Calculated properties

We ran r2SCAN+U on cupric oxide (CuO) (P42/m, #84) and found that its average linear thermal expansivity at T = 300 K from a full QHA calculation with r2SCAN+U is 7.0 ppm/°C and its fraction of the positive contribution to thermal expansion canceled by modes with negative Grüneisen parameters at 300 K (r2SCAN+U) is 0.00 %. Experiment gives CuO (C2/c) a linear thermal expansion coefficient of 9.3 10⁻⁶/K (mean).